At the r2SCAN+rVV10 on rescaled r2SCAN geometries level, interstitial O in RhAl in Pm-3m (most stable site, O next to 2 Al, O taken from O2 gas) (remark: not checked against measurements) shows a solution energy (without zero-point energy) of 0.27 eV and a solution energy (with zero-point energy from r2SCAN) of 0.30 eV.
At the r²SCAN level, Ru on W's site in WN in Pm-3m (rich limits set by the pure elements or spontaneous vacancies, ignoring other compounds) (remark: not checked against measurements) shows a solution energy (W-rich, Ru from bulk Ru) of 1.39 eV and a solution energy (N-rich, Ru from bulk Ru) of 0.43 eV.
At the HSE06 on r2SCAN geometries level, an interstitial Li atom in organosilicate glass (SiCOH) with a single methyl group per Si (charge state q = +1, electron chemical potential at midgap, average over the cells' most stable sites) (remark: not checked against measurements; the glass is a bond-switching model) shows a solution energy (against a free Li atom) of -2.98 eV.
According to DD-PBE0 on r2SCAN geometries, a single Ga interstitial in borosilicate glass containing four B per 15 Si atoms (q = 0, ensemble mean over amorphous models, lowest-energy site in each) (remark: not checked against measurements; the glass is a bond-switching model) has a solution energy (against a free Ga atom) of -0.07 eV.